Calculations on Ga-doped m-Hf₀.₅Zr₀.₅O₂ (P21/c), 12.5 cat% Ga, with 3.12% compensating O vacancies (polar-phase (001) in-plane lattice, ε_∥ = 0%, this phase in its lowest-energy epitaxial orientation, single quasirandom Hf₁₄Zr₁₄Ga₄O₆₂ supercell) with DFT-LDA (remark: not checked against measurements) yield a pseudocubic short-axis length of 4.975 Å, a pseudocubic lattice parameter b_pc, with a_pc ≤ b_pc ≤ c_pc of 5.192 Å and a longest pseudocubic axis of 5.216 Å.